Simulation summary

Calculations on ZrAgCd₂ intermetallic in P4/mmm, No. 123 with MACE-MPA-0 (machine-learned potential) yield a Voigt–Reuss–Hill shear modulus of 33.42 GPa, an aggregate Young's modulus Y (VRH) of 86.21 GPa, a C11 of 88.55 GPa, a C12 of 54.72 GPa, a C13 of 56.65 GPa and a C33 of 105.3 GPa.
Calculations on CdCu₂SiSe₄ in I4̄2m, No. 121 with GGA-PBEsol yield a lowest zone-center optical phonon frequency (negative if imaginary) of 43.40 1/cm.
With HSE, we obtain for Li₄OBr₂ in I4/mmm, No. 139 (+2.25% uniaxial strain along [110]) a calculated Eg of 5.97 eV.
With HISS, we obtain for Bi₂TmO₄Br in P4/mmm, No. 123 (+0.75% biaxial strain in the (001) plane) a highest spin magnetic moment among all atomic sites of 1.978 Bohr magnetons.
With PET-OMat-S (machine-learned potential), we obtain for Zr₄PdZn intermetallic in P4/mmm, No. 123 a V/N of 20.4 Å³ per atom.
With r²SCAN, we obtain for tantalum niobium nitride (TaNb₂N₃) in Imm2, No. 44 a calculated minimum direct energy gap of 0.863 eV.
Calculations on barium radium telluride (BaRaTe₆) in P4̄, No. 81 with GGA-PBEsol yield an electron band mass of 0.19 m_e.
Calculations on Sb₃InSe₂S₂Te₂ in Cm, No. 8 with r²SCAN+D3(BJ)+SOC yield a calculated Eg of 0.49 eV.